rhombohedral LaAuPdIn in #160 | mBEEF (remark: doubtful: it includes the strain energy of another functional's geometry) | heat of formation: -0.84 eV per atom
Na2NiO2 in R-3m | PBEsol | heat of formation: -0.90 eV per atom
monoclinic Mg$_{2}$ZnSSeTe in #5 | PBEsol | heat of formation: -0.95 eV per atom
TiTaSnSe6 in P3m1 | LDA | heat of formation: -0.74 eV per atom
ZrHf2TaN4 in P2/m | r2SCAN (remark: doubtful) | heat of formation: -1.68 eV per atom
BaSrCdB2O6 in Cm | LDA | heat of formation: -2.81 eV per atom
orthorhombic Sr$_{2}$HfSe$_{4}$ in #55 | AM05 (remark: doubtful: it includes the strain energy of another functional's geometry) | heat of formation: -1.68 eV per atom
monoclinic YMoO$_{4}$ in #15 | OFR2 (remark: doubtful: it includes the strain energy of another functional's geometry) | heat of formation: -2.79 eV per atom